Simulation summary

compound & system & theory & remark & result \\
\hline
H-covered Ru(0001) (θ = 1 ML, fcc sites) & Hf atom (in C11H24HfN3, which has no bond to the surface; bonded to 3 N and 5 C) of reacted HfCp(NMe2)3 (turned into C11H24HfN3 (with H from the slab, with no bond to the surface)), adsorbed at an areal density of 0.99/nm² & r2SCAN ΔSCF on r2SCAN+rVV10 geometries & not checked against measurements; other products may be lower; less sure for a transition metal in a compound & initial-state part of the Hf 4f7/2 shift (relative to Hf bonded to 3 N and 5 C in gaseous HfCp(NMe2)3, after adding the adsorbate-free surface's work function) 2.92 eV \\
fluorinated m-HfO2(-111) slab with 18.3 F atoms per nm² of surface & surface Hf atom (bonded to 5 F and 2 O, and to N of the adsorbate; 1.0 Å below the adsorbate-free surface's top heavy atom) beside intact adsorbed Hf(NMe2)4, adsorbed at an areal density of 0.76/nm² & r2SCAN ΔSCF on r2SCAN+rVV10 geometries & its lab check passed, but had no case like this; the surface is metastable, as it has a lower form; a bond of the surface opens; less sure for a transition metal in a compound & initial-state part of the Hf 4f7/2 shift (relative to the substrate's own line) 1.20 eV \\
OH-terminated Si(111) (one OH per surface Si atom) & Hf atom (in Cl3Hf; bonded to 3 Cl, and to 3 O of the surface) of the adsorbed product of the step O-H* + HfCl4 → O-HfCl3* + HCl, adsorbed at an areal density of 0.87/nm² & r2SCAN ΔSCF on r2SCAN+rVV10 geometries & not checked against measurements; an idealized termination; the product may have lower forms; less sure for a transition metal in a compound & initial-state part of the Hf 4f7/2 shift (relative to Hf bonded to 4 Cl in gaseous HfCl4) -1.42 eV \\